| Crystal | Space group | System | Functional | Remark | Result |
|---|---|---|---|---|---|
| a-InGaO (In:Ga = 1:5) | - | Ga atom (neighbours O at 1.78, 1.82, 1.89 and 1.94 Å; nearest metal Ga at 2.66 Å; 3.71 Å from the defect) at an O vacancy (charge +2; the missing O was bonded to 2 In and 2 Ga; nearest metals Ga at 1.7 Å, Ga at 2.2 Å, In at 2.5 Å, In at 2.9 Å and Ga at 3.1 Å) | LAK on r²SCAN geometries | such values missed their lab check; a learned potential made the glass; includes a lasting rearrangement of the glass | ⁷¹Ga quadrupolar coupling constant C_Q -25.5 MHz; quadrupolar asymmetry 0.84 |
| clean InN(10-10) | - | reaction Ga(CH3)3(g) → Ga(CH3)2* + CH3* (dissociative adsorption; Ga(CH3)2 goes to the N atom and CH3 to the In atom) at two top atoms that face each other across a trough (bare In and bare N), 1.61 nm² cell | HSE06-D3(BJ)//r²SCAN+rVV10 | r2SCAN+rVV10 missed its lab check on barriers | E_a (relative to the adsorbed state) 0.04 eV; energy of the transition state above the separated reactants -1.99 eV; ΔE‡_rev 0.26 eV |
| polar o-Hf0.25Zr0.75O2 with 6.25% of the cations replaced by Ti | - | no applied stress, one SQS realization with cell contents Zr23Hf7Ti2O64 | LDA | not checked against measurements | arithmetic mean of the Voigt and Reuss bulk moduli 219 GPa; modulus of rigidity (Hill average) 110 GPa |
| adsorbed cyclic C(CH3)CH2CH2CH2CH on the HfN(100) surface exposing both Hf and N | - | - | rev-vdW-DF2 | - | vibrational zero-point energy change accompanying adsorption -0.08 eV; net atoms-in-molecules (AIM) charge of the adsorbate -1.14 e; ΔΦ upon adsorption (1 adsorbate per 1.03 nm²) 0.41 eV; largest harmonic frequency of the adsorbed species 2968 cm^-1 |
| GaAl3P4 | P-43m | Ta on Al's site, an ordered alloy | DD-RSH-CAM | spin-orbit coupling matters here, and is left out; less sure for a partly filled d or f shell | (+/2+) CTL above the VBM 0.64 eV; (+/2+) CTL below the CBM 1.82 eV; (0/+) CTL above the VBM 1.30 eV; (0/+) CTL below the CBM 1.16 eV |
| Ga7AlAs8 | F-43m | Cl on As's site, an ordered alloy, on the 16e site with 4 Ga neighbours at a mean 2.46 Å | DD-RSH-CAM | a further charge may be stable | highest thermodynamically stable charge state 2 e; lowest stable charge state 0.00 e |
| excess W atom in non-crystalline GeS2 | - | q = +4, E_F = E_g/2 above the VBM, average of the lowest-energy sites of all cells | r2SCAN | not checked against measurements; a learned potential made the glass; the guest binds to a flaw of the glass in some cells | solution energy relative to bulk W 4.20 eV; E_sol vs. isolated W atom -3.73 eV |
| CH3O adsorbed on Ir(100) | - | - | optB88-vdW//rev-vdW-DF2 | the same calculation in rev-vdW-DF2 missed its lab check | E_form (ref. CH4(g), H2O(g), H2(g)) 0.51 eV |
| zinc-blende ZnSe | F-43m | Al on Zn's site, charge +1, no free-carrier scattering, 1e20 defects/cm³ | HSE06 (partly with r²SCAN force constants) + T-matrix and Boltzmann transport | the same calculation in r2SCAN missed its lab check on dopants that give free carriers; the defect's scattering is probably a little low | κ_L (300 K, defect IFC perturbation only) 16.0 W/mK |
| monoclinic HfO2 | P21/c | Sn on Hf's site next to interstitial Li, net spin 1 μB at charge 0 and 0 μB at charge -1, in a metastable form at charge 0 | HSE06 | one charge is never the lowest (negative U); such energies were too low in their lab check | vertical PL energy, conduction band electron captured by the defect at q = 0 0.57 eV; vertical optical ionization energy, electron to the conduction band, initial charge state -1 2.87 eV |
| a free-standing (001) film of 6 cation layers cut from monoclinic (P21/c) Hf0.5Zr0.5O2 | - | Hf and Zr in alternate planes, 2×1 cell, bare, doped with 2 N for O and 1 O vacancy per 53 Å² cell, dopants in the outermost cation layer at the face with the lower vacuum level before doping | PBEsol on r²SCAN+rVV10 geometries | not checked against measurements | solution energy with NH3 consumed and H2O released 2.266 eV per N; ΔE_vac(doped) − ΔE_vac(undoped), both taken as the originally higher-E_vac face minus the originally lower one 0.55 eV |
| Al1 C1 V2 | P63/mmc | Na_i diffusion | optB86b-vdW on r²SCAN geometries | not checked against measurements | migration barrier within the (001) plane 0.14 eV; upper-bound activation energy for migration in three dimensions 5.72 eV; solution energy at the highest saddle point, relative to bulk Na 6.23 eV |